Computed values

According to r2SCAN, the zirconium manganese carbide ZrMn2C2 (P-3m1) has a calculated density of 6.87 g/cm³, an energy relative to competing phases of 80 meV atom⁻¹, a cohesive energy (E_coh) of 5.84 eV atom⁻¹ and a density of states at the Fermi energy of 0.37 per eV per atom.

At the r2SCAN level, TaC (P63/mmc) shows a calculated density of 14.20 g/cm³, an energy relative to competing phases of 52 meV atom⁻¹, a cohesive energy (E_coh) of 8.42 eV atom⁻¹ and a density of states at the Fermi energy of 0.29 per eV per atom. In the lab, TaC (NaCl type, Fm-3m) shows a cohesive energy of 8.46 eV per atom. In the lab, TaC (fcc, Fm-3m) shows a density of 14.5 g/cm³.

According to r2SCAN+rVV10, ordered BaTe0.5S1.5 (Pmc21) has a calculated density of 4.62 g/cm³, an energy relative to competing phases of 88 meV atom⁻¹ and a cohesive energy (E_coh) of 4.29 eV atom⁻¹.

According to r2SCAN+U+rVV10, Mn4AsCl5 (P2/m) has a calculated density of 2.77 g/cm³.

According to r2SCAN, GdBiAl2O6 (R3) has a calculated density of 8.09 g/cm³, an energy relative to competing phases of 48 meV atom⁻¹ and a cohesive energy (E_coh) of 5.95 eV atom⁻¹.

At the r2SCAN level, the potassium antimonide KSb (P21/c) shows a calculated density of 3.46 g/cm³, an energy relative to competing phases of -40 meV atom⁻¹ and a cohesive energy (E_coh) of 2.28 eV atom⁻¹. Experiment gives it a density of 3.52 g/cm³ (X-ray).

According to r2SCAN, the sodium ruthenium phosphide NaRuP (P4/nmm) (spin polarization neglected) has a calculated density of 4.87 g/cm³, a cohesive energy (E_coh) of 4.27 eV atom⁻¹ and a density of states at the Fermi energy of 0.21 per eV per atom.

According to r2SCAN, the europium nickel phosphide EuNiP (P63/mmc) has a calculated density of 7.26 g/cm³, a cohesive energy (E_coh) of 4.50 eV atom⁻¹ and a density of states at the Fermi energy of 1.12 per eV per atom.

At the PBE level, Li7NS2 (P-3m1) shows a calculated density of 1.62 g/cm³, an energy relative to competing phases of 92 meV atom⁻¹ and a cohesive energy (E_coh) of 3.14 eV atom⁻¹.

At the PBE level, AgAsS2 (Pc) shows a calculated density of 4.76 g/cm³ and a cohesive energy (E_coh) of 3.00 eV atom⁻¹. As measured, AgAsS2 (smithite, C2/c) has a density of 4.88 g/cm³.

According to r2SCAN+U, Li3FeO4 (P2/c) has a calculated density of 3.57 g/cm³ and an energy relative to competing phases of -17 meV atom⁻¹.

At the r2SCAN+rVV10 level, LiSiN (P63mc) shows a calculated density of 2.53 g/cm³, an energy relative to competing phases of 306 meV atom⁻¹ and a cohesive energy (E_coh) of 4.44 eV atom⁻¹.